We ran r2SCAN on a F_O center in beta-gallium oxide (charge +1, at a 3-fold site of O, Cs symmetry, atom: the defect's F, with 3 Ga as neighbours) and found that its Einstein frequency along the stiffest axis (all other atoms fixed) is 410 cm^-1, its Einstein wavenumber along the intermediate principal axis (all other atoms fixed) is 256 cm^-1 and its lowest vibrational wavenumber from the single-atom partial Hessian (all other atoms frozen) is 239 cm^-1.
We ran PBE0-D3(BJ) on gaseous Ga(NH2)3 and found that its r(Ga-N) between the central atom and the ligand is 1.814 Å, its central Ga atomic charge from intrinsic atomic orbitals is 1.06 e and its atoms-in-molecules (AIM) charge of the central Ga atom is 1.69 e.
When an O atom (bonded to 1 Ga and 2 Zn; 3.15 Å from the defect) at an O vacancy holding two H (charge 0; as two H on metals; the missing O was bonded to 3 Ga; nearest metals Ga at 1.6 Å, Ga at 2.0 Å, Ga at 2.1 Å, Ga at 3.5 Å and Ga at 3.5 Å) in amorphous oxide of Ga and Zn in the atomic ratio 5:1 is calculated with HSE06 on r2SCAN geometries (remark: such values missed their lab check; a learned potential made the glass), the C_Q(¹⁷O) is 5.34 MHz.
We ran HSE06 on r2SCAN+rVV10 geometries on polar orthorhombic (Pca21) HfO2 with La on 12.5% of the cation sites and Ta on 12.5% of the cation sites (stress-free, one quasi-random Hf24La4Ta4O64 cell, uniform polarization reversal through the tetragonal structure) (remark: not checked against measurements; the polar phase is strongly distorted; the tetragonal structure is no minimum here, so the path may pass by others) and found that its polarization switching barrier is 33.3 meV per formula unit.
When Si_Ga near the a-SiO2/a-InGaZnO4 interface (2.5 Å into the amorphous InGaZnO4 from interface 1) is calculated with r2SCAN (remark: one site in one model; shallow levels aren't counted), the lowest-formation-energy charge state across the whole amorphous InGaZnO4 band gap is 1 e.
When a Ni_Zn center in wurtzite zinc oxide (charge +1, spin 3/2, about C3v symmetry, nucleus: Zn with 4 O at 1.95 to 2.04 Å, 3.22 Å from the atom with the most spin, mean of 3 alike) is calculated with HSE06 (remark: the isotropic part lacks core polarization), the a_iso(⁶⁷Zn) is -0.85 MHz and the axial component (A∥ − A_iso)/2 of the ⁶⁷Zn hyperfine tensor is 0.20 MHz.
We ran r2SCAN on a free-standing 4.02 nm thick (100) film of TiN (space group Fm-3m) (19 atomic layers, 300 K, current along [011], by projection on atomic spheres) and found that its surface-state fraction GSS/G of the ballistic conductance (states over 75% localised within 5 Å of the surface) is 1 %.
We ran rev-vdW-DF2 on the band of the antisymmetric N-C stretch of CH3 bonded to N (mixed with the skeletal bend at Hf bonded to five N; 2 modes per cell) at the reacting site after the step N-H* + Hf(NMe2)4 → N-Hf(NMe2)3* + HNMe2 on AlN(10-10) fully covered with Al–NH2 and N–H groups (one adsorbate per top-layer Al or N) (0.9 nm² cell) (remark: the product may have lower forms) and found that its intensity-weighted centroid of the harmonic frequencies is 1146 cm^-1.